DFT results

According to r2SCAN, a sheet of rhombohedral InB2N3 in R-3c, rhombohedral (3 monolayers) has a valence band maximum below the vacuum level of 5.62 eV.
At the PBE level, a fluorite calcium fluoride(311) slab (9.7 Å slab) shows a valence band maximum below the vacuum level of 7.35 eV. In experiments on CaF2 (Fm-3m), the ionisation energy is 11.96 eV (printed as work function, Fermi energy plus half the gap).
At the HSE06 level, a trigonal CdHgZnSe3(11-20) slab in P3m1, trigonal (4.2 Å slab) shows a valence band maximum below the vacuum level of 6.18 eV.
According to HSE06, a neutral missing selenium atom in a sheet of Al2SeS (cell size N_atoms = 36) (remark: doubtful) has a valence band maximum below the vacuum level of 6.03 eV.
At the PBE+D3(BJ) level, a sheet of trigonal Sn3GeS4Se4 in P3m1, trigonal (thickness 1 layer) (remark: doubtful) shows a valence band maximum below the vacuum level of 6.19 eV.
At the r2SCAN level, an orthorhombic Al3P2As(010) slab in Imm2, orthorhombic (17.8 Å slab) shows a valence band maximum below the vacuum level of 5.74 eV.
According to r2SCAN, the (110) surface of YScInN3 in I4mm (4.7 Å film) has a valence band maximum below the vacuum level of 3.65 eV.
At the r2SCAN+D3(BJ) level, a sheet of monoclinic Sn2SSe3 in Cm, monoclinic (3 monolayers) (remark: doubtful) shows a valence band maximum below the vacuum level of 6.20 eV.
According to LDA, a sheet of rhombohedral Sb2Se2Te in R3m, rhombohedral (thickness 1 layer) (remark: doubtful) has a valence band maximum below the vacuum level of 5.17 eV.
At the PBE level, an orthorhombic Al3PAs2(010) slab in Imm2, orthorhombic (6.0 Å slab) shows a valence band maximum below the vacuum level of 5.55 eV.
According to PBE+D3(BJ), a sheet of monoclinic Ga2TeSe in Cm, monoclinic (thickness 1 layer) (remark: doubtful) has a valence band maximum below the vacuum level of 5.28 eV.
According to LDA, the (100) surface of ZrO2 in Pca21 (8.0 Å film) has a valence band maximum below the vacuum level of 7.33 eV.